Simulation summary

AlCoIr (space group F-43m), FM configuration | v2-sregTM | net spin moment: 0.73 μB per atom
Fe<sub>3</sub>IrN (space group Pm-3m) | r²SCAN-L | net spin moment: 1.59 μB per atom
Ag<sub>2</sub>F<sub>8</sub>IrSr (space group P2/m) | DFT-HSE06 | net spin moment: 0.08 μB per atom
As<sub>2</sub>BaMnO<sub>2</sub>SrZn<sub>2</sub> (space group I4mm) | DFT-r2SCAN | net spin moment: 0.54 μB per atom
CoMn (space group P3m1), biaxially strained by +1.2% in the (10-10) plane | DFT (LDA) | net spin moment: 0.44 μB per atom
Fe<sub>4</sub>GaIr<sub>2</sub>Ru<sub>2</sub>Ti<sub>4</sub>Zn<sub>3</sub> (space group Fmm2), pressure: 2 GPa | DFT-PBEsol | net spin moment: 0.25 μB per atom
CoCu<sub>3</sub>In<sub>4</sub> (space group P4/mmm) | DFT-r2SCAN | net spin moment: 0.11 μB per atom
Fe3InSn2 (space group P6/mmm) | DFT-r2SCAN | net spin moment: 0.00 μB per atom